First-principles data

Crystal, Symmetry, Functional, Remark, m_e* [m0]
MgCdHg2Se4, "Cm, no. 8", MGGAC, -, 0.12
Mg2LaTaO6, "R-3, no. 148", DFT (r2SCAN), doubtful, 1.26
KRbLi2I4, Amm2, DFT (r2SCAN), -, 0.34
Sc2SeS2, "Pm, no. 6", r²SCAN+D3(BJ)-ATM, -, 0.78
K3AgO2, "Ibam, no. 72", r²SCAN+D3(BJ), -, 0.74
Ga3PAsSb, "Cm, no. 8", hybrid DFT (HSE06), -, 0.07
CsAlSbH, R3m, AK13, -, 0.20
Na2LaBiSe4, "P2/m, no. 10", DFT (r2SCAN), doubtful, 0.33
CsLiZnSe2, I-4m2, PBEsol+U, -, 0.20
LiAgTa2Se6, R3, mTASK, -, 0.51
Ag2Pb2BrCl5, Cm, HLE17, doubtful, 0.93
Rb5CuO2Te, "P4/mmm, no. 123", mBEEF, -, 0.69
Rb2NaLiZn2O4, Cm, DFT (r2SCAN), -, 0.34
NaSrScF6, "P312, no. 149", DFT-PBEsol, -, 0.74
YScIn2N4, "R3m, no. 160", DFT (LDA), -, 0.35
Sr4SnSi2GeO12, P1, DFT-PBEsol, -, 0.56